PtPdGe2 (P21/m, #11) by PBEsol → density of states within about 0.2 eV of the Fermi level 0.259 states/eV per atom
La2ScAlO6 (R-3, #148), (11-20) facet, 8.3 Å film by PBE → ionization energy 5.7 eV
LuCoTeSe (P3m1, #156), (11-20) facet, 7.5 Å film by LDA → work function 4.2 eV
WSeTe (P-3m1, #164), neutral V_Se, 24-atom cell, from the pure elements by LDA (remark: doubtful: it includes the strain energy of another functional's geometry) → formation energy 3.7 eV
3C-SiC (F-43m), neutral C vacancy, 54-atom cell by PBEsol (remark: doubtful) → net spin moment of the cell 0.003 μB
fcc aluminum by r²SCAN → density of states within about 0.4 eV of the Fermi level 0.382 states/eV per atom
ordered Hg0.4Mg0.2Zn0.4S0.4Te0.6 (Pm, #6) by PBEsol → density 5.992 g/cm³, mean distance to the nearest neighbour 2.575 Å, lattice constant a 7.409 Å, lattice constant b 4.272 Å, lattice constant c 17.74 Å, β of the conventional cell 98.08 °
ordered In0.5Ga0.5S (R3m, #160), freestanding sheet, 4 layers by PBE+D3 (remark: doubtful) → electron affinity 4.3 eV
B1 lead(II) sulfide, (001) facet, 14.8 Å film by WC (remark: doubtful: it includes the strain energy of another functional's geometry) → surface energy 0.3 J/m²
Hf2ZrS6 (C2/m), sheet, 1 layer by PBE+D3(BJ) → cleavage energy 0.4 J/m²
Au3Cu2BiIn2Sn (P3m1, #156) by LDA (remark: doubtful: the cell and its end members may not have kept one structure) → energy of mixing from Au3Bi3In2Sn and Au3Cu3In2Sn in the P3m1 structure 55.32 meV/atom
MgInAlO4 (R3m, #160), neutral V_Al, 28-atom cell, from the pure elements by MACE-MPA-0 (machine-learned potential) → formation energy 10.9 eV